{"compound": "aqueous complexation of [Zr(OH)₂(H₂O)₆]²⁺ by C₁₀H₁₆N₂O₈ yielding [Zr(C₁₀H₁₄N₂O₈)(H₂O)₂]²⁺ + 6 H₂O", "system": "ligand, in any protonation state: ethylenediaminetetraacetate", "method": "ωB97M-V/SMD//B3LYP-D4 with no outer waters", "remark": "not checked against measurements, and ωB97M-V/SMD's mean absolute error on binding constants is 9.3 log units", "base-10 logarithm of the equilibrium constant at 25 °C": 21.7, "ΔrG° at 25 °C [kJ/mol]": -123.9}